Relaxed structures from a DFT study of N on O's site near the interface of Al2O3 on Al0.25Ga0.75N(0001)

They can include metastable forms and reference structures, such as a clean host or a free molecule. Learned potentials proposed many of the starting structures, and made any amorphous part.

A periodic cell (Al142Ga112H8N151O157, charge +1), relaxed in HSE06:
570
Lattice="11.037 11.47 0 -11.92 11.47 0 -0.3357 -0.4538 23.5157" pbc="T T T"
N -8.433 12.357 0.018
N 3.048 12.354 0.019
N 5.13 14.648 0.05
N 2.529 4.001 0.125
N -0.531 4.795 0.118
N -3.641 5.494 0.073
N 0.802 10.09 0.065
N -6.346 14.651 0.052
N 2.081 15.469 0.12
N -0.976 16.268 0.127
N -4.082 16.968 0.081
N 0.354 21.561 0.071
N 0.351 1.681 0.21
N 4.708 6.293 0.22
N -4.564 8.594 0.188
N 6.917 8.594 0.198
N -0.088 13.153 0.206
N -3.2 13.87 0.159
N 8.277 13.866 0.163
N 4.263 17.761 0.206
N 1.734 7.083 0.291
N -1.442 7.846 0.332
N -7.538 9.329 0.256
N 3.945 9.329 0.262
N -2.367 10.923 0.327
N 9.108 10.92 0.339
N -5.39 11.633 0.322
N 6.09 11.631 0.334
N 1.285 18.552 0.289
N -1.887 19.315 0.336
Al -6.751 12.929 0.728
Al 4.728 12.927 0.734
Ga -9.741 13.649 0.723
Ga 1.739 13.649 0.724
Ga -4.575 15.19 0.692
Ga 6.901 15.188 0.691
Ga -1.007 3.006 0.754
Ga 1.217 5.255 0.807
Ga -1.913 6 0.808
Ga -4.947 6.764 0.78
Ga -8.918 10.624 0.76
Ga 2.564 10.624 0.765
Ga -0.525 11.338 0.807
Ga -1.447 14.475 0.756
Ga -7.602 15.935 0.774
Ga 3.872 15.934 0.767
Ga 0.776 16.724 0.81
Ga -2.356 17.472 0.82
Ga -5.384 18.236 0.793
Al 3.038 19.043 0.849
Ga -0.97 22.808 0.817
Al 3.483 7.576 0.86
Ga 0.351 8.353 0.855
Ga -2.818 9.095 0.898
Ga 8.66 9.093 0.911
Al -5.82 9.835 0.862
Al 5.661 9.834 0.875
Al -3.642 12.188 0.881
Al 7.837 12.187 0.895
Ga -0.094 19.822 0.861
N -0.971 2.966 2.709
N 4.308 4.488 2.737
N -4.965 6.794 2.736
N -5.828 9.885 2.748
N -8.937 10.663 2.723
N 2.548 10.663 2.73
N -6.758 12.858 2.674
N 4.725 12.857 2.684
N -9.776 13.634 2.701
N 1.707 13.635 2.702
N -1.41 14.437 2.711
N -4.529 15.193 2.697
N 6.948 15.192 2.692
N 3.865 15.956 2.729
N 2.947 19.026 2.738
N 1.232 5.3 2.761
N -1.875 6.01 2.764
N 6.516 6.797 2.755
N 3.394 7.56 2.75
N 0.387 8.304 2.797
N -2.762 9.086 2.815
N 8.714 9.085 2.833
N 5.655 9.884 2.766
N -0.535 11.367 2.751
N 10.937 11.364 2.763
N -3.686 12.148 2.761
N 7.793 12.146 2.778
N 0.79 16.768 2.765
N -2.317 17.483 2.78
N -0.062 19.772 2.805
Ga 2.539 3.97 3.341
Ga -7.619 9.361 3.346
Al -5.425 11.646 3.334
Al -8.486 12.395 3.333
Al 2.995 12.398 3.339
Ga -6.289 14.656 3.316
Ga 5.189 14.661 3.32
Ga 2.101 15.441 3.345
Ga 0.356 1.694 3.353
Ga -0.538 4.744 3.378
Ga -3.655 5.499 3.355
Ga 4.746 6.279 3.361
Al 1.674 7.041 3.376
Ga -1.418 7.802 3.377
Ga -4.534 8.573 3.402
Ga 6.946 8.573 3.424
Ga 3.865 9.365 3.362
Ga 0.803 10.112 3.398
Ga -2.321 10.884 3.388
Ga 9.155 10.881 3.41
Al 6.053 11.646 3.353
Ga -0.081 13.163 3.352
Ga -3.191 13.939 3.35
Ga 8.286 13.944 3.355
Ga -0.977 16.213 3.383
Ga -4.097 16.967 3.367
Ga 4.302 17.749 3.35
Al 1.231 18.51 3.378
Ga -1.862 19.274 3.399
Ga 0.36 21.581 3.4
N -5.405 11.636 5.236
N 0.303 1.713 5.314
N -2.702 2.469 5.316
N 2.533 3.966 5.295
N -0.557 4.699 5.34
N -3.673 5.536 5.311
N -6.692 6.306 5.31
N 4.79 6.304 5.329
N 1.662 7.029 5.278
N -1.448 7.829 5.33
N -7.646 9.378 5.299
N 3.846 9.383 5.325
N -10.66 10.117 5.348
N 0.824 10.12 5.345
N -2.308 10.828 5.341
N 6.074 11.631 5.265
N -8.524 12.356 5.253
N 2.958 12.361 5.259
N -0.132 13.184 5.313
N -3.14 13.933 5.312
N -6.283 14.669 5.277
N 5.198 14.676 5.282
N 2.096 15.439 5.3
N -1 16.169 5.347
N -4.118 17.002 5.331
N 1.213 18.498 5.28
N 6.982 8.548 5.391
N -4.496 8.553 5.354
N 9.163 10.821 5.374
N -1.9 19.304 5.362
Ga 2.089 2.18 5.937
Al -0.98 2.952 5.944
Ga -4.07 3.728 5.916
Ga 4.309 4.486 5.877
Ga 1.215 5.245 5.943
Ga -1.88 6.019 5.917
Al -4.955 6.797 5.905
Al 6.523 6.79 5.922
Ga -8.056 7.573 5.913
Ga 3.42 7.576 5.918
Ga 0.34 8.322 5.93
Al -2.749 9.075 5.923
Ga -5.853 9.856 5.908
Ga 5.636 9.855 5.946
Al -8.933 10.621 5.922
Al 2.547 10.628 5.928
Ga -3.64 12.134 5.914
Ga 7.841 12.149 5.929
Ga -6.752 12.882 5.891
Ga 4.727 12.894 5.901
Ga 1.65 13.656 5.945
Al -1.419 14.417 5.943
Ga -4.512 15.18 5.906
Ga 3.872 15.969 5.889
Ga -2.32 17.484 5.927
Ga -0.099 19.79 5.942
Ga -0.091 -0.089 5.961
Al 8.719 9.074 5.968
Ga -0.535 11.381 5.957
Ga 0.776 16.715 5.95
N 4.259 4.468 7.82
N -4.951 6.795 7.794
N 6.525 6.777 7.839
N -2.73 9.085 7.82
N -8.918 10.594 7.825
N 2.57 10.602 7.829
N -6.768 12.893 7.845
N 3.822 15.957 7.832
N -0.058 -0.061 7.919
N 2.052 2.213 7.915
N -0.982 2.901 7.858
N -4.046 3.694 7.871
N 1.248 5.218 7.922
N -1.864 6.003 7.86
N -8.054 7.612 7.867
N 3.431 7.617 7.878
N 0.343 8.31 7.88
N 8.713 9.079 7.908
N 5.613 9.845 7.939
N -5.899 9.861 7.858
N -0.503 11.41 7.916
N -3.641 12.152 7.873
N 7.843 12.177 7.888
N 4.716 12.906 7.854
N 1.614 13.689 7.925
N -1.423 14.364 7.857
N -4.489 15.137 7.863
N 0.802 16.687 7.93
N -2.311 17.468 7.876
N -0.105 19.777 7.894
Ga -6.726 6.29 8.411
Ga 4.726 6.263 8.388
Ga -4.52 8.605 8.429
Al -3.168 13.886 8.444
Ga -6.303 14.677 8.42
Ga 5.181 14.702 8.438
Al 0.327 1.685 8.537
Al -2.731 2.453 8.462
Al 2.557 3.952 8.466
Ga -0.575 4.714 8.502
Ga -3.641 5.517 8.464
Ga 1.666 7.045 8.496
Ga -1.425 7.784 8.499
Ga 6.94 8.552 8.48
Al -7.627 9.366 8.467
Al 3.85 9.377 8.482
Ga -10.671 10.085 8.541
Ga 0.804 10.087 8.53
Ga -2.287 10.868 8.489
Ga 9.197 10.904 8.501
Ga -5.424 11.644 8.493
Ga 6.066 11.676 8.509
Ga -8.533 12.377 8.504
Ga 2.952 12.388 8.514
Al -0.112 13.148 8.54
Al 2.126 15.432 8.48
Ga -1.014 16.173 8.506
Ga -4.077 16.942 8.451
Ga 1.235 18.514 8.507
Ga -1.86 19.242 8.522
N -2.698 2.482 10.347
N 4.707 6.218 10.305
N -6.714 6.273 10.331
N -3.131 13.887 10.328
N 2.629 3.958 10.381
N -3.666 5.533 10.414
N -1.416 7.75 10.446
N -4.54 8.683 10.364
N -7.627 9.403 10.367
N 3.853 9.431 10.37
N -2.268 10.859 10.435
N 9.248 10.937 10.436
N -6.326 14.713 10.36
N 5.158 14.749 10.376
N 2.203 15.445 10.392
N -4.101 16.908 10.403
N 0.306 1.692 10.488
N -0.599 4.702 10.477
N 1.692 7.028 10.467
N -10.626 10.037 10.509
N 0.84 10.037 10.494
N -5.465 11.659 10.458
N 6.028 11.724 10.455
N -8.562 12.351 10.477
N 2.926 12.361 10.485
N -0.139 13.142 10.494
N -1.06 16.163 10.484
N 1.25 18.49 10.479
N -1.863 19.22 10.467
N 6.957 8.786 10.833
Ga -4.078 3.72 10.919
Ga 1.231 5.203 10.89
Ga 3.486 7.612 10.929
Ga -4.51 15.08 10.892
Ga 0.786 16.665 10.892
Al -1.016 2.941 11.043
Al 4.338 4.497 10.969
Ga -4.977 6.856 10.952
Ga -7.984 7.588 10.974
Ga -2.734 9.087 10.995
Ga 8.856 9.184 11.022
Al -5.882 9.887 10.976
Ga -6.806 12.958 11.02
Ga 4.673 13.004 11.033
Al -1.465 14.386 11.039
Al 3.935 16.032 10.986
Ga 2.077 2.218 11.069
Ga 0.335 8.251 11.14
Al 5.529 10.027 11.057
Al -8.918 10.593 11.119
Al 2.529 10.605 11.117
Ga -3.638 12.114 11.056
Ga 7.848 12.181 11.066
Ga 1.638 13.696 11.068
Ga -5.514 17.959 11.053
Ga -1.941 6.007 11.171
Ga -11.943 11.318 11.188
Ga -0.515 11.273 11.176
Ga -2.4 17.473 11.17
Ga -0.088 19.718 11.156
N 6.737 7.919 12.149
H -3.618 12.155 12.595
H 7.888 12.165 12.604
O 1.203 5.008 12.723
O -4.876 7.322 12.72
O 3.897 7.559 12.714
O -6.116 9.878 12.719
O -4.576 14.833 12.736
O -7.106 16.3 12.709
O 0.708 16.468 12.721
O -7.597 7.466 12.775
O -2.418 8.939 12.817
O 5.205 10.134 12.759
O -7.19 13.543 12.822
O 6.894 14.828 12.751
O 4.292 16.218 12.752
O -2.663 20.548 12.815
O -1.062 2.994 12.868
O -8.837 10.809 12.914
O 2.497 10.796 12.9
O 4.292 13.481 12.86
O -1.524 14.448 12.862
O 1.879 2.441 12.989
O -2.468 6.102 13.007
O 0.243 7.872 13.039
O -0.296 10.722 12.985
O -11.634 10.805 12.993
O 1.431 13.909 12.991
O -3.026 17.647 12.989
O -0.154 19.368 13.06
Al -3.67 19.283 13.447
Al -3.325 7.628 13.555
Al 5.305 8.489 13.599
Al 5.253 14.849 13.636
Al -6.212 14.867 13.622
Al -2.71 2.87 13.749
Al 0.517 3.594 13.676
Al 4.036 6.127 13.736
Al -6.143 8.267 13.692
Al 0.058 15.039 13.654
Al 0.867 6.388 13.788
Al -7.266 10.707 13.816
Al -3.164 14.325 13.758
Al 3.555 17.495 13.802
Al 0.4 17.846 13.796
Al -0.923 9.171 13.949
Al 4.038 10.888 13.918
Al 2.876 13.647 13.99
Al -8.587 13.665 13.979
Al -1.224 20.745 13.963
Al 1.094 11.129 14.156
Al -10.288 11.225 14.207
O -0.343 5.35 14.573
O 2.479 6.223 14.626
O 7.035 8.618 14.628
O -3.219 12.752 14.617
O 8.271 12.774 14.625
O -0.846 16.852 14.567
O 5.269 6.898 14.68
O -4.504 8.548 14.748
O 1.974 17.63 14.652
Al -2.125 5.712 14.795
O -6.374 11.881 14.79
O -7.744 15.038 14.821
Al -2.634 17.224 14.781
O -6.364 6.763 14.914
O -7.208 9.296 14.864
O 4.232 9.376 14.861
O 5.13 11.924 14.873
O 2.722 12.112 14.945
O 3.708 15.004 14.853
O -1.863 7.605 14.982
O -8.82 12.21 15.005
O -2.905 15.458 15.033
O -2.322 19.102 14.968
O 0.466 0.839 15.086
O -2.437 3.966 15.054
O 0.725 9.635 15.111
O -2.005 10.196 15.112
O 9.537 10.24 15.116
O 0.019 12.271 15.064
O -5.211 14.382 15.069
O 6.262 14.406 15.096
O 0.341 21.165 15.123
Al -1.74 11.916 15.251
Al 9.756 11.962 15.269
O 0.875 3.381 15.407
Al -4.868 12.551 15.423
O 0.378 14.836 15.385
O -3.937 5.863 15.531
Al 6.638 12.589 15.459
O -4.414 17.326 15.546
Al -3.471 9.541 15.833
Al 8.055 9.582 15.789
Al 6.555 7.3 15.924
Al -4.962 7.236 16.011
Al -3.962 4.157 16.19
Al -4.421 15.616 16.182
Al -0.1 4.762 16.326
Al -7.403 12.232 16.344
Al -0.592 16.228 16.305
Al 2.375 6.377 16.403
O -4.214 11.008 16.392
O 7.301 11.025 16.398
Al 4.142 12.254 16.401
Al 1.911 17.821 16.421
Al 4.034 9.066 16.548
Al 0.573 1.963 16.572
Al -7.442 9.029 16.554
Al 0.105 13.416 16.556
Al -7.57 15.338 16.578
Al 3.922 15.346 16.595
O -8.963 8.106 16.72
O 2.528 8.126 16.713
O -1.149 1.324 16.788
O -1.71 5.7 16.813
O 0.748 6.195 16.802
Al 0.982 9.106 16.763
O -1.606 12.766 16.766
O -2.189 17.185 16.809
O 0.286 17.622 16.834
Al 0.559 20.596 16.773
Al -1.826 7.479 16.909
Al -2.274 18.965 16.889
O -3.941 19.679 16.916
O -3.486 8.175 16.974
O -5.765 12.804 17.017
O 5.303 7.922 17.145
O 5.767 12.836 17.078
O -8.099 13.747 17.126
O 3.393 13.742 17.137
O -6.165 7.945 17.221
O -5.992 15.875 17.223
O 5.498 15.906 17.238
O 3.273 5.133 17.263
O -0.677 8.788 17.305
O -7.526 10.666 17.285
O 3.982 10.684 17.313
O 2.825 16.589 17.292
O -1.107 20.264 17.287
O -0.651 14.898 17.542
O -0.178 3.443 17.562
O -2.972 3.721 17.673
O -3.427 15.182 17.657
Al 6.765 11.75 17.941
Al -4.756 11.756 17.918
Al -2.309 13.863 17.943
Al -1.852 2.405 17.969
O -10.396 12.817 18.015
O 1.076 12.807 17.988
O 1.564 9.81 18.349
O -9.91 9.814 18.362
Al -2.847 16.73 18.547
Al -2.392 5.259 18.567
O -3.43 12.576 18.633
O 8.074 12.585 18.66
Al -8.654 13.712 18.808
Al 2.82 13.713 18.816
O -2.203 18.613 18.846
O -1.751 7.113 18.861
Al -6.415 7.589 18.946
Al 5.077 7.584 18.89
Al -1.195 9.229 18.977
Al -6.032 16.019 19.041
Al -1.638 20.689 18.966
O -5.577 10.71 19.08
O 5.92 10.709 19.091
Al -10.393 11.394 19.108
Al 1.085 11.392 19.093
Al 5.446 16.025 19.063
O 2.118 3.611 19.212
Al 2.931 5.237 19.245
O 3.753 8.734 19.229
O -2.794 10.026 19.223
O 8.686 10.023 19.214
Al -7.397 10.573 19.21
Al 4.099 10.576 19.223
O -0.632 10.941 19.181
O 1.657 15.069 19.216
Al 2.479 16.698 19.247
O -1.069 22.402 19.182
Al 0.291 3.382 19.345
O 4.651 5.928 19.277
O 1.679 6.572 19.338
O -7.742 8.736 19.256
Al -0.176 14.856 19.33
O 4.202 17.397 19.307
O 1.232 18.04 19.345
O -0.904 2.078 19.49
O -0.833 4.853 19.509
Al 1.95 8.377 19.514
O -8.517 12.002 19.47
O 2.957 11.999 19.47
O -1.371 13.548 19.473
O -7.131 14.669 19.53
O 4.338 14.672 19.533
O -1.287 16.334 19.479
Al 1.497 19.842 19.526
O -3.95 5.125 19.582
Al -2.077 11.875 19.564
Al 9.421 11.876 19.579
O -4.396 16.593 19.57
Al -0.187 6.586 19.705
Al -4.372 9.612 19.728
Al 7.116 9.6 19.73
Al -0.64 18.057 19.688
O -4.992 8.023 19.811
O 6.483 8.017 19.788
O 0.119 8.439 19.955
O -0.329 19.907 19.953
O -10.336 11.127 21.021
O 1.144 11.122 21.015
O 0.553 3.545 21.222
O 3.045 5.053 21.176
O -7.501 10.529 21.189
O 3.981 10.527 21.187
O -5.211 13.482 21.228
O 6.265 13.476 21.231
O 0.092 15.016 21.215
O 2.593 16.515 21.175
O -9.438 8.589 21.345
O 2.054 8.588 21.335
O -2.637 12.005 21.29
O 8.847 11.999 21.3
O -8.517 13.678 21.431
O 2.954 13.675 21.429
Al -6.7 14.332 21.415
Al 4.774 14.328 21.421
O -6.136 16.157 21.429
O 5.342 16.151 21.424
O -2.55 3.766 21.483
Al -3.896 5.045 21.519
O -0.669 6.296 21.465
O -4.249 9.678 21.499
O 7.234 9.665 21.499
Al -8.738 11.848 21.55
Al 2.737 11.845 21.548
O -2.993 15.243 21.482
Al -4.34 16.517 21.513
O -1.123 17.762 21.454
O -3.469 6.845 21.611
O -6.665 7.56 21.6
O 4.82 7.56 21.607
O -1.46 9.199 21.626
Al 0.476 9.517 21.626
O -3.915 18.314 21.608
O -1.903 20.668 21.634
Al 0.027 20.991 21.633
Al -0.891 4.469 21.714
Al 1.787 15.03 21.748
Al -1.339 15.943 21.727
Al 2.243 3.565 21.756
Al -4.863 7.995 21.757
Al 6.613 7.99 21.76
Al -3.596 13.514 21.779
Al 7.88 13.509 21.782
Al 4.464 5.818 21.869
Al -7.817 8.923 21.904
Al 3.668 8.922 21.911
Al 4.017 17.285 21.853
Al -1.86 7.464 22.021
Al -2.736 10.398 22.022
Al 8.74 10.394 22.034
Al -2.305 18.932 22.024
H 0.007 1.2 22.706
H -0.432 12.678 22.702
H 1.372 6.654 22.788
H -5.697 11.158 22.814
H 5.786 11.155 22.825
H 0.917 18.123 22.786
